Simulation summary

## rhombohedral Pt₆Ga₈Ge(101̄1) surface in R3̄, slab thickness = 11.8 Å
r2SCAN+SOC results
remark: doubtful: it includes the strain energy of another functional's geometry
surface energy: 1.33 J m-2